Computed values

formula, system, functional, remark, result
"(001) face of silicon (2×1 structure, rest of the surface covered with H)", "band of the rock of SiH3 bonded to Ge (2 modes per cell) at the reacting site after the step SiH3CH3(g) → SiH3* + CH3* (at the two atoms of one dimer (bare Ge and bare Ge)), 2.4 nm² cell", PBEsol, not checked against measurements; the product may have lower forms, I_IR per cell (E ⊥ surface) 0.6 km/mol
(0001)-oriented β-Si₃N₄ with 6.0 NH₂ and 6.0 NH surface species per nm², "band of the twist of NH2 bonded to two Si (mixed with the Mo-N stretch of N bonded to Mo and Si; one mode per cell) at the reacting site before the step N-MoF5* + NH3 → N-MoF4(NH2)* + HF (earlier: MoF6 binds at N-H and loses F as HF; one surface proton had also moved), 1.5 nm² cell", rev-vdW-DF2, not checked against measurements, I_IR per cell (E ⊥ surface) 13 km/mol
"hydroxylated monoclinic HfO2(-111), with 2.3 terminal OH and 2.3 bridging OH per nm²", "band of the O-H stretch of OH bonded to Hf (one mode per cell) at the reacting site before the step O-H* + SiMe3Cl → O-SiMe3* + HCl, 1.3 nm² cell", PBEsol, "not checked against measurements; rough, from few k-points", "I_IR per cell (in-plane, x + y) 9.7 km/mol"
amorphous SiO₂ slab bearing 4.1 OH per square nanometer of surface, "band of the C-C stretch of CH bonded to two C (mixed with the bend of CH bonded to two C; the highest in wavenumber of 4 such; 2 modes per cell) at the reacting site after the step O-H* + SiPh(OMe)3 → O-SiPh(OMe)2* + MeOH, 1.5 nm² cell", rev-vdW-DF2, "not checked against measurements; one small patch, and a learned potential made the glass; the product may have lower forms", I_IR per cell (E ⊥ surface) 0.6 km/mol
bare AlN(10-10), "band of the antisymmetric C-H stretch of CH3 bonded to Si (the lower in wavenumber of 2 such; 2 modes per cell) at the reacting site after the step SiMe3(NMe2) → SiMe3* + NMe2*, 0.9 nm² cell", r2SCAN+rVV10, not checked against measurements; the product may have lower forms, I_IR per cell (E ⊥ surface) 2.6 km/mol
"hydroxylated α-Al2O3(0001), with 15.3 bridging OH per nm²", "band of the Al-O stretch of OH bonded to two Al and Hf (mixed with the skeletal bend at Al bonded to six O; motion of the slab's own bonds; one mode per cell) at the reacting site after the step O-H* + HfI4 → O-HfI3* + HI, 1.4 nm² cell", PBEsol, "not checked against measurements; the product may have lower forms; less sure, as it couples to atoms that were held", I_IR per cell (E ⊥ surface) 35 km/mol
(2×1)-reconstructed Ge(100) surface with each dimer atom capped by a single H, "band of the Ge-H stretch of GeH bonded to three Ge (3 modes per cell) at the reacting site before the step Ge-H* + MoO2Cl2 → Ge-MoO2Cl* + HCl, 1.3 nm² cell", PBEsol, not checked against measurements, I_IR per cell (E ⊥ surface) 67 km/mol